Computed values

## tetragonal LaCu4Zn8 in I4/mmm
DFT (r2SCAN) results
compression modulus: 103 GPa

## LaCoGe in P4/nmm
DFT (r2SCAN) results
compression modulus: 63 GPa

## triclinic Ag18MnN6Se5O18 in P1
DFT (r2SCAN) results
compression modulus: 56 GPa

## BiSc4Te3 in P63/mmc
DFT (r2SCAN) results
compression modulus: 66 GPa

## triclinic Mn2VSbO6 in P1
r²SCAN+U results
compression modulus: 161 GPa

## NdCoGe3 in I4mm
DFT (r2SCAN) results
compression modulus: 106 GPa

## hexagonal LaNiSb in P63/mmc
DFT (r2SCAN) results
compression modulus: 88 GPa

## monoclinic MgMnSi2O6 in C2/c
r²SCAN+U results
compression modulus: 105 GPa